Simulation summary

missing oxygen atom in an amorphous InGaZnO4 network quenched at 3 K/ps, mean over samples, Fermi level at the conduction band minimum, against ½O2
functional: r²SCAN
remark: a learned potential made the glass; not checked against measurements
formation plus migration energy for long-range diffusion, from the lowest-energy site, charge state +2: 3.56 eV